Simulation summary

formula  symmetry  system  functional  WF [eV]
Fe2PtPd  Pmmm  (110) surface, 6.5 Å film  DFT (LDA)  5.14